Simulation summary

- AlAgSiS₄ [I-4], Sn on the Al site (SnAl), site fraction 1/5: DFT-LDA total spin moment m_s of the cell 0.922 μ_B, largest local magnetic moment (spin contribution) 0.174 μ_B
- AlNaP₂S₆ [Fdd2], Br on the S site (BrS) (site 2 of 3), site fraction 1/24: r2SCAN meta-GGA total spin moment m_s of the cell 1 μ_B, largest local magnetic moment (spin contribution) 0.228 μ_B
- zincblende ZnSe, Ni on the Zn site (NiZn), 25% Ni-doped: r2SCANh total spin moment m_s of the cell 2 μ_B
- Bi₂MnSe₄ [I4₁/amd], neutral interstitial H atom (Hᵢ), 28-atom supercell: GGA-PBEsol total spin moment m_s of the cell 1 μ_B, largest local magnetic moment (spin contribution) 4.068 μ_B
- Rb2PoBr6 [Fm-3m], In substituting for Po, 1 in 4: r2SCAN meta-GGA (remark: doubtful) total spin moment m_s of the cell 0.978 μ_B
- 2H-SnS₂, W on the Sn site (WSn), site fraction 1/9: optB86b-vdW (remark: doubtful: the moment doesn't fit the electron count, so bands are partly filled on this k-mesh) total spin moment m_s of the cell 1.13 μ_B, largest local magnetic moment (spin contribution) 0.633 μ_B
- Al₂GaInN₄ [I-42m], Mg on the Al site (MgAl), site fraction 1/8: AM05 (remark: doubtful) total spin moment m_s of the cell 0.066 μ_B, largest local magnetic moment (spin contribution) 0.008 μ_B
- Al₃GaIn₂N₆ [R3], C on the N site (CN) (site 2 of 4), site fraction 1/24: r2SCAN+D3(BJ)-ATM total spin moment m_s of the cell 1 μ_B, largest local magnetic moment (spin contribution) 0.382 μ_B
- Ba5Ta4O15 [P-3m1], Ir substituting for Ta (3-fold site), 1 in 4: DFT-LDA total spin moment m_s of the cell 2 μ_B, largest local magnetic moment (spin contribution) 0.970 μ_B
- PbFCl-type CaHCl [P4/nmm], Y substituting for Ca, 1 in 8: MS-PBEl total spin moment m_s of the cell 1 μ_B, largest local magnetic moment (spin contribution) 0.476 μ_B
- TiSi3C4 [P3m1], V substituting for Ti (site 1 of 2), 25% V: r2SCAN meta-GGA total spin moment m_s of the cell 1 μ_B, largest local magnetic moment (spin contribution) 0.649 μ_B
- vacancy-ordered double perovskite Cs₂TeBr₆ [Fm-3m], Se on the Br site (SeBr), site fraction 1/24: PBEsol+D3 total spin moment m_s of the cell 1 μ_B, largest local magnetic moment (spin contribution) 0.638 μ_B